Calculated properties

* hexagonal B2 Hf1 (space group #191), nitrogen trapped by the boron vacancy: PBEsol on rescaled r²SCAN geometries (remark: not checked against measurements) log₁₀(N$_{vac}$/N$_{host}$) for a trapped N fraction of 0.5 at T = 100 °C -43.5, log₁₀(N$_{vac}$/N$_{host}$) for a trapped N fraction of 0.5 at T = 400 °C -24.4, log₁₀(N$_{vac}$/N$_{host}$) for a trapped N fraction of 0.5 at T = 800 °C -15.6
* trigonal C1 W2 (space group #162), nitrogen trapped by the tungsten vacancy: r²SCAN+rVV10 on rescaled r²SCAN geometries (remark: not checked against measurements; the lowest interstitial has a host atom off its site, which may take a high barrier to reach; in the undisturbed crystal it would dissolve less, bind to vacancies more strongly and perhaps move faster) log₁₀(N$_{vac}$/N$_{host}$) for a trapped N fraction of 0.5 at T = 100 °C -13.3, log₁₀(N$_{vac}$/N$_{host}$) for a trapped N fraction of 0.5 at T = 400 °C -7.4, log₁₀(N$_{vac}$/N$_{host}$) for a trapped N fraction of 0.5 at T = 800 °C -4.7
* tetragonal Si2 W1 (space group #139), nitrogen trapped by the tungsten vacancy: r²SCAN+rVV10 on rescaled r²SCAN geometries (remark: not checked against measurements) log₁₀(N$_{vac}$/N$_{host}$) for a trapped N fraction of 0.5 at T = 100 °C -37.7, log₁₀(N$_{vac}$/N$_{host}$) for a trapped N fraction of 0.5 at T = 400 °C -21.4, log₁₀(N$_{vac}$/N$_{host}$) for a trapped N fraction of 0.5 at T = 800 °C -13.8
* NbC (space group Fm-3m), N trapped at a vacancy of C: RPBE on rescaled r²SCAN geometries (remark: not checked against measurements) log₁₀(N$_{vac}$/N$_{host}$) for a trapped N fraction of 0.5 at T = 100 °C -60.3, log₁₀(N$_{vac}$/N$_{host}$) for a trapped N fraction of 0.5 at T = 400 °C -32.9, log₁₀(N$_{vac}$/N$_{host}$) for a trapped N fraction of 0.5 at T = 800 °C -20.3
* cubic Al2 Pt1 (space group #225), nitrogen trapped by the platinum vacancy: r2SCAN (remark: not checked against measurements; the lowest interstitial has a host atom off its site, which may take a high barrier to reach; in the undisturbed crystal it would dissolve less, bind to vacancies much more strongly and perhaps move faster) log₁₀(N$_{vac}$/N$_{host}$) for a trapped N fraction of 0.5 at T = 100 °C -25.4, log₁₀(N$_{vac}$/N$_{host}$) for a trapped N fraction of 0.5 at T = 400 °C -14.2, log₁₀(N$_{vac}$/N$_{host}$) for a trapped N fraction of 0.5 at T = 800 °C -8.9
* trigonal Al3 Ni2 (space group #164), nitrogen trapped by the aluminum vacancy, energetically most favorable Al site: r²SCAN+rVV10 on rescaled r²SCAN geometries (remark: not checked against measurements; the lowest interstitial has a host atom off its site, which may take a high barrier to reach; in the undisturbed crystal it would dissolve less, bind to vacancies more strongly and perhaps move faster; includes the vacancy's move to another kind of site) log₁₀(N$_{vac}$/N$_{host}$) for a trapped N fraction of 0.5 at T = 100 °C -12.3, log₁₀(N$_{vac}$/N$_{host}$) for a trapped N fraction of 0.5 at T = 400 °C -6.6, log₁₀(N$_{vac}$/N$_{host}$) for a trapped N fraction of 0.5 at T = 800 °C -4.0
* V2AlC (space group P63/mmc), N trapped at a vacancy of Al: r2SCAN (remark: not checked against measurements) log₁₀(N$_{vac}$/N$_{host}$) for a trapped N fraction of 0.5 at T = 100 °C -4.3, log₁₀(N$_{vac}$/N$_{host}$) for a trapped N fraction of 0.5 at T = 400 °C -3.0, log₁₀(N$_{vac}$/N$_{host}$) for a trapped N fraction of 0.5 at T = 800 °C -2.4